Calculated properties

Formula & System & Method & Remark & Result & experiment \\
\hline
V2AlC on 4H-SiC(0001) & - & r²SCAN with HSE06 band edges & this method failed its lab check & n-SBH 0.51 eV; p-SBH 2.63 eV & - \\
VB on InP(001) & - & r²SCAN with HSE06 band edges & this method failed its lab check & n-SBH 0.28 eV; p-SBH 1.05 eV & - \\
TiAl3 on AlGaN2 (000-1) & - & r²SCAN with HSE06 band edges & this method failed its lab check & n-SBH 1.39 eV; p-SBH 2.79 eV & - \\
substitutional B on the Si site at the Mo(110)/4H-SiC(0001) interface & 1.22·10¹⁴ at./cm² & r2SCAN & the cell has a built-in field; a lone dopant may differ; an idealized interface; this method failed its lab check on Si and Ge & electron Schottky barrier height 1.53 eV; p-type SBH 1.07 eV & - \\
Sb on CdSe (000-1) & - & r²SCAN with HSE06 band edges & this method failed a lab check: a barrier's change between two contacts on one III–V crystal; this method failed a lab check: a barrier's change between two nitrides or other such compounds on Si or Ge & n-SBH 0.91 eV; p-SBH 0.51 eV & - \\
ZrRh3 on 3C-SiC (001) & - & r²SCAN with HSE06 band edges & this method failed its lab check & n-SBH 0.56 eV; p-SBH 1.67 eV & - \\
Ca (001) on top of Ga2O3 (100) (β-gallia type) & - & r²SCAN+rVV10 with HSE06 band edges & - & n-SBH -0.32 eV & - \\
LaH2 on Si (001) & - & r²SCAN with HSE06 band edges & this method failed its lab check & n-SBH 0.14 eV; p-SBH 0.97 eV & - \\
HfMo2 on AlGaSb2 (110) & - & r²SCAN with HSE06 band edges & this method failed its lab check & n-SBH 0.19 eV; p-SBH 0.65 eV & - \\
Cd on GaAs (001) & - & r²SCAN with HSE06 band edges & this method failed a lab check: a barrier's change between two contacts on one III–V crystal; this method failed a lab check: a barrier's change between two nitrides or other such compounds on Si or Ge & n-SBH 1.00 eV; p-SBH 0.22 eV & Cd on GaAs: Schottky barrier for electrons 0.82 eV (film, 1e+16 carriers per cm³, MOCVD-grown GaAs, metal deposited in UHV, I-V) \\
Pm-3m TaIr3(110) on F-43m BAs(110) & - & r²SCAN+rVV10 with HSE06 band edges & this method failed a lab check: a barrier's change between two metals on one substrate & n-SBH 1.25 eV; p-SBH 0.50 eV & - \\
ZrW2 on CdSe (0001) & - & r²SCAN with HSE06 band edges & this method failed its lab check & n-SBH -0.58 eV; p-SBH 2.00 eV & - \\
I41md NbAs(101) on R-3m YOF(0001) & - & r²SCAN+rVV10 with HSE06 band edges & this method failed a lab check: a barrier's change between two metals on one substrate & n-SBH 2.26 eV; p-SBH 4.40 eV & - \\
Ru (0001) on top of GeO2 (0001) (quartz type) & - & r²SCAN+rVV10 with HSE06 band edges & - & n-SBH 1.75 eV & - \\
ScSi on Si(111), with segregated F & - & r²SCAN with HSE06 band edges & this method failed its lab check & n-SBH 0.39 eV; p-SBH 0.73 eV & - \\
Sb on AlGaSb2(001) & - & r²SCAN with HSE06 band edges & this method failed a lab check: a barrier's change between two contacts on one III–V crystal; this method failed a lab check: a barrier's change between two nitrides or other such compounds on Si or Ge & n-SBH 0.46 eV; p-SBH 0.39 eV & - \\